Computed values

formula; symmetry; system; functional; surface energy [J/m²]
MnCo5Al6; Cmmm; (001) face, terminated by half a layer of MnCo2 over 3 Al; DFT (r2SCAN); 2.55